Calculated properties

compound & symmetry & case & functional & remark & result \\
\hline
α-quartz SiO2 & - & Zr_Si–Zr_Si complex, net magnetization 0 μB (q = 0), 1 μB (q = -1), metastable geometry for q = 0 & r²SCAN & the same atoms are lower as another defect; the pair isn't bound at some charges; such values missed their lab check & relaxation energy (charge 0, from the geometry of charge -1) 1.78 eV; Huang Rhys factor (charge 0, from the geometry of charge -1) 69; effective phonon energy (charge 0, along the 0/-1 configuration coordinate) 22 meV; effective phonon energy (charge -1, along the 0/-1 configuration coordinate) 28 meV; emission width at 0 K (hole capture at charge -1) 0.62 eV \\
the aqueous cleavage of the Ga-P bond of Ga(OH)2(H2O)-PH2 (a cluster model of GaP) by H3PO4 & - & no further explicit waters, etchant at 1 mol/L, a path on which the metal first binds the new group & r2SCAN-D4/SMD//B3LYP-D4 & this method missed its lab check; the change with temperature is unreliable; the metal has fewer neighbors than in many solids, so may react far more easily than its film; the metal may hold too few waters; ωB97M-V's barriers on metals are below measured ones & log10 of the Eyring rate per bond in s⁻¹ (80 °C, 1 mol/L of etchant) 6.3; log10 of the Eyring rate per bond in s⁻¹ (160 °C, 1 mol/L of etchant) 7.5 \\
H2(ad) → 2 H(ad) on the MeCp-precovered Ir(211) surface, 2.2 MeCp per nm² & - & cell cross-section 1.82 nm^2 & optB88-vdW//rev-vdW-DF2 & the same calculation in rev-vdW-DF2 missed its lab check on clean surfaces' barriers; the barrier may be too high, as the path starts above the reactants' lowest state; the saddle is mainly another motion than the bond's breaking & reverse activation barrier from the separately adsorbed products 1.48 eV; energy of the transition state relative to the gas-phase reactant 0.26 eV \\
baddeleyite-type HfO2 & - & Mg_Hf–Y_Hf complex, global-minimum configuration found for each charge state & HSE06 & the supercell may bias an open shell's anisotropy; not checked against measurements & slope of the formation energy with tensile biaxial strain in the (001) plane (charge 0) -109 meV/%; slope of the formation energy with tensile strain under uniaxial stress along [100] (charge 0) -73 meV/% \\
hexagonal GaN & - & Fe_Ga–F_i complex, net magnetization 3 μB (q = +1), 4 μB (q = 0), metastable geometry for q = 0 & DD-r2SCAN & the same atoms are lower as another defect; may be a broken-symmetry spin state; the pair isn't bound at some charges; from an extrapolated curve; such values missed their lab check & relaxation energy (charge +1, from the geometry of charge 0) 0.63 eV; Huang Rhys factor (charge +1, from the geometry of charge 0) 18 \\
CH2C(CH)CH2* → CH2C(C)CH2* + H* on Al/Cu-terminated η2-CuAl(001) (axes b < c < a) & - & - & rev-vdW-DF2 & - & C-H distance in the transition state (breaking bond) 2.03 Å; magnitude of the transition state's imaginary frequency (rigid slab) 604 cm-1; net Bader charge on the adsorbate in the transition state -2.22 e; zero-point correction to the forward barrier -0.15 eV \\
In-Ga-O in the amorphous phase (In:Ga at. ratio 1:1) & - & Ga atom (neighbours O at 1.89, 1.93, 1.97, 2.01 and 2.04 Å; nearest metal In at 3.01 Å), quenched, defect-free, sample ID 7 & r2SCAN ΔSCF & not checked against measurements; a learned potential made the glass & core-level Ga 2p binding-energy shift (relative to its element's mean in the defect-free film) -0.04 eV \\
amorphous oxide with a metal composition of In:Ga:Zn = 1:1:2 & - & O atom (bonded to 1 In, 1 Ga and 1 Zn; 3.50 Å from the defect) at an O vacancy holding two H (charge +2; as one H on metal and a hydroxyl; the missing O was bonded to 2 In and 2 Zn; nearest metals Zn at 1.9 Å, In at 2.2 Å, In at 2.5 Å, Zn at 2.6 Å and Ga at 3.3 Å) & r²SCAN & not checked against measurements; a learned potential made the glass; without the cell's charged background, about 0.2 eV higher per unit of positive charge; with the core hole its sign may differ & initial-state O 1s binding-energy shift (relative to its element's mean in the defect-free film) -0.26 eV; initial-state O 1s binding-energy shift (relative to the same atom without the defect) 0.07 eV \\
orthorhombic TiSi2 & Cmcm & nitrogen trapped by the titanium vacancy, N with 3 Si and 1 Ti neighbors, including Ti vacancy formation, chemical potentials from gaseous N2 for N and the pure element for Ti & PBEsol on rescaled r2SCAN geometries & not checked against measurements & solution energy (without zero-point energy) 2.99 eV; solution energy (with zero-point energy from r2SCAN) 3.03 eV \\
bare Ru(0001) & - & loss peak (mostly the C-H stretch of CH2 bonded to C and three Ru; the higher in wavenumber of 2 such) in the infrared difference spectrum (after less before, reacting groups only, field normal to the surface, 20 cm-1 line width) of the step Et* + H* → C2H6 (earlier: C2H6 dissociates at a bond to H), 1.0 nm² cell & r2SCAN+rVV10 & not checked against measurements; the product may have lower forms & infrared intensity lost (per cell, as that of one line of the same height) 1.9 km/mol \\
W-doped 2H-MoSe2 (P63/mmc) with 4.17% of Mo sites substituted (6.7×10²⁰ cm⁻³) & - & bulk layered structure, periodically repeated neutral impurities, r2SCAN+rVV10 lattice of the pure host, spin-orbit coupling not included & HSE06 on r2SCAN+rVV10 geometries & not checked against measurements & energy of the conduction valley at 0.25 of the way from K to H relative to the band edge (undoped host) 0.170 eV; change on doping in the energy of the conduction valley at 0.25 of the way from K to H relative to the band edge 0.003 eV; depth of the valence valley at K below the valence band edge (undoped host) 0.272 eV; change on doping in the depth of the valence valley at K below the valence band edge -0.003 eV \\
Mo & Im-3m & Re on Mo's site at the 1/2⟨111⟩ 71° mixed dislocation, Burgers vector 1/2⟨111⟩, line along ⟨111⟩, glide plane (110), one defect per 8.1 Å of line & PBEsol & - & distance from Re to its nearest atom (in the bulk) 2.70 Å; Löwdin charge of Re (in the bulk) 0.18 e \\